Calculated properties

[PBEsol] YScPt₂ [Fm3̄m], Mn substitutional on Sc (Mn(Sc)), 1-in-8 replacement: substitution energy E_sub = 2.02 eV
[PET-OMAD-S (machine-learned potential)] beta1-Cu3Al [Fm-3m], Ga substituting for Al, 1 in 8: substitution energy E_sub = 0.31 eV
[optPBE-vdW] Ta₂VN₃ [P6̄m2], C substitutional on N (C(N)) (next to 6 Ta), 1-in-12 replacement (remark: doubtful: it includes the strain energy of another functional's geometry): substitution energy E_sub = 1.86 eV
[r2SCAN] V5Se4 [I4/m], Zr substituting for V (12-fold site), 1 in 15: substitution energy E_sub = 0.34 eV
[LDA] CuH3NCl [I213], O substituting for Cl, 1 in 8 (remark: doubtful: it includes the strain energy of another functional's geometry): substitution energy E_sub = 1.28 eV
[PBEsol] L12 Ni₃Si, Mg substitutional on Ni (Mg(Ni)), 1-in-24 replacement: substitution energy E_sub = 1.02 eV
[HSE06] ZnTe [F-43m], W substituting for Zn, 1 in 16: substitution energy E_sub = 4.94 eV
[optB88-vdW] Sn₃PtS₄Se₄ [Pm], Bi substitutional on Sn (Bi(Sn)) (next to 3 S and 3 Se), 1-in-6 replacement (remark: doubtful: it includes the strain energy of another functional's geometry): substitution energy E_sub = 1.24 eV
[r2SCAN] wurtzite MgSe [P63mc], Bi substituting for Mg, 1 in 24: substitution energy E_sub = 3.98 eV
[HSE06] Hf₆PtSe₂ [P31m], P substitutional on Se (P(Se)), 1-in-12 replacement (remark: doubtful: it includes the strain energy of another functional's geometry): substitution energy E_sub = -0.98 eV
[HSE06] K3BAs2 [C2/c], P substituting for As, 1 in 8: substitution energy E_sub = -0.11 eV
[r2SCAN] Pd5Sn [C2/m], Pt substituting for Pd (site 3 of 3), 1 in 30: substitution energy E_sub = 0.13 eV
[r²SCAN+SOC] Pt₂Cu₅Ge [Pbam], Ag substitutional on Pt (Ag(Pt)), 1-in-8 replacement: substitution energy E_sub = 1.24 eV
[r²SCAN+SOC] Zr₅Sn₃P [P6₃/mcm], Bi substitutional on P (Bi(P)), 1-in-4 replacement (remark: doubtful: it includes the strain energy of another functional's geometry): substitution energy E_sub = 3.48 eV
[MACE-MPA-0 (machine-learned potential)] T′-phase La₂CuO₄, Cl substitutional on O (Cl(O)) (4-fold site), 1-in-20 replacement: substitution energy E_sub = 1.84 eV
[PBEsol] Zr3GeO8 [I-42m], Ir substituting for Ge, 1 in 4: substitution energy E_sub = 5.46 eV
[HSE06+D3(BJ)] ZrTiSn₂Se₈ [P3m1], Bi substitutional on Sn (Bi(Sn)) (site 2 of 2), 1-in-6 replacement (remark: doubtful: it includes the strain energy of another functional's geometry): substitution energy E_sub = 1.37 eV
[SevenNet-l3i5 (machine-learned potential)] K₃NO₃ [I4cm], S substitutional on O (S(O)) (6-fold site), 1-in-12 replacement: substitution energy E_sub = 0.42 eV
[r2SCAN] Ti2Ni3CuAl2 [P3m1], Co substituting for Ni (next to 3 Al, 1 Cu, 3 Ni and 4 Ti), 1 in 12: substitution energy E_sub = 0.48 eV
[PBEsol] Ti₂WMoC₃ [P1], Nb substitutional on Mo (Nb(Mo)), 1-in-4 replacement: substitution energy E_sub = -0.54 eV
[r2SCAN] MgZn₂O₃ [Pm], Hg substitutional on Zn (Hg(Zn)) (site 4 of 4), 1-in-16 replacement: substitution energy E_sub = 3.05 eV
[r²SCAN+rVV10] CrRh₂Se₄ [P1̄], Ir substitutional on Rh (Ir(Rh)), 1-in-8 replacement (remark: doubtful: it includes the strain energy of another functional's geometry): substitution energy E_sub = 0.65 eV
[HSE06] RbZnInAs2 [C2/m], Ga substituting for Zn, 1 in 6 (remark: doubtful): substitution energy E_sub = 0.64 eV
[SOGGA] Ba₂NdCu₂NbO₈ [P4/mmm], Sr substitutional on Ba (Sr(Ba)), 1-in-4 replacement (remark: doubtful: it includes the strain energy of another functional's geometry): substitution energy E_sub = 0.25 eV
[LDA] Sn2Ge2SSe7 [P1], Al substituting for Ge (next to 6 Se), 1 in 4 (remark: doubtful: it includes the strain energy of another functional's geometry): substitution energy E_sub = -1.28 eV
[r²SCAN+SOC] Cs2PdTe2 [Pbam], Au substituting for Pd, 1 in 8 (remark: doubtful: it includes the strain energy of another functional's geometry): substitution energy E_sub = 0.84 eV
[OFR2] ScZrP₂ [R3̄m], Ta substitutional on Zr (Ta(Zr)), 1-in-7 replacement (remark: doubtful: it includes the strain energy of another functional's geometry): substitution energy E_sub = 1.91 eV
[vdW-DF-cx] Ge₅Si₉C₂ [Pmm2], Ga substitutional on Ge (Ga(Ge)) (next to 1 C), 1-in-20 replacement (remark: doubtful: it includes the strain energy of another functional's geometry): substitution energy E_sub = 0.19 eV
[HSE06] Ni₃Zn₄ [P6₃/m], In substitutional on Zn (In(Zn)) (next to 9 Ni and 3 Zn), 1-in-16 replacement: substitution energy E_sub = 0.03 eV
[MACE-MPA-0 (machine-learned potential)] LiO8 [P-1], Be substituting for Li, 1 in 4 (remark: doubtful: it includes the strain energy of another functional's geometry): substitution energy E_sub = -0.30 eV
[PBEsol] full-Heusler FeCo₂Ge, Pd substitutional on Fe (Pd(Fe)), 1-in-8 replacement: substitution energy E_sub = 0.07 eV
[r²SCAN+SOC] W₂TiSi₂C₅ [P3m1], Ga substitutional on Si (Ga(Si)) (site 2 of 2), 1-in-8 replacement (remark: doubtful: it includes the strain energy of another functional's geometry): substitution energy E_sub = 0.72 eV